Simulation summary

crystal	symmetry	case	theory	result
ZrSn2O6	P-31m	-	r2SCAN	rms displacement along one axis at 0 K (Zr) 0.032 Å; rms displacement along one axis at 0 K (Sn) 0.030 Å; rms displacement along one axis at 0 K (O) 0.053 Å
monoclinic Cs₂S₂O₈	P2₁/c, no. 14	-	r2SCAN	hole Frohlich coupling 35.7; mean longitudinal polar phonon 23 meV
rhombohedral ordered Mg₀.₇₅Zn₀.₂₅O	R3̄m, no. 166	-	r2SCAN	mean phonon frequency (Mg) 347 cm-1; mean phonon frequency (Zn) 179 cm-1; mean phonon frequency (O) 431 cm-1
MgCdSe2	I-42d	-	r2SCAN+rVV10	isochoric specific heat at 298 K 0.318 J/(g K)
YSc6S8	Fm-3m	-	r2SCAN	electron phonon coupling lambda 0.43; three lowest branches share of lambda 6 %; superconducting temperature 0.69 K; superconducting temperature anisotropic 0.91 K; superconducting temperature by McMillan's formula 0.77 K; superconducting temperature by Allen and Dynes formula 0.78 K
BaAl2Se2S2	Cccm	at 600 K	r2SCAN+rVV10	median speed (heat carriers along the best direction) 1.6 km/s; median lifetime (heat carriers along the best direction) 3.9 ps
monoclinic In₆S₇	P2₁/m, no. 11	-	r2SCAN	strongest infrared line 185 cm-1; strongest infrared line's intensity 1242 km/mol; total infrared intensity 6649 km/mol; highest polar longitudinal frequency 317 cm-1
orthorhombic CaAgVO₄	Pnma, no. 62	-	r2SCAN	static permittivity 11.6